We ran DFT-r2SCAN on Pd solute atom at the [1-10]-axis Σ11 symmetric tilt CSL boundary on the (113) plane of fcc Cu (most stable solute configuration, Γ = 1/0.85 atoms/nm²) and found that its smallest Pd-Cu spacing around the Pd solute is 2.58 Å, its q_Bader of the Pd solute is -0.40 e and its atomic volume of the Pd solute (Voronoi) is 12.7 Å3. When Pd at the Cu/TaN coincidence phase boundary, (111) plane of Cu against the Ta-terminated (0001) plane of WC-type TaN (solute at its lowest-energy site, one per 0.66 nm², with TaN strained -0.6% and -0.6% to fit a 4:3 surface-cell match at 30° rotation) is calculated with DFT-r2SCAN (remark: an idealized interface, with no sites tried inside the TaN), the smallest Pd-Cu spacing around the Pd solute is 2.43 Å, the smallest Pd-Ta spacing around the Pd solute is 2.52 Å, the q_Bader of the Pd solute is -0.64 e, the Hirshfeld magnetic moment of the palladium solute is 0.00 μ_B and the atomic volume of the Pd solute (Voronoi) is 13.3 Å3.